{"formula": "Tl2NaSbO4", "sg": "#82", "xc": "GAM", "average electron effective mass [m_0]": 0.70}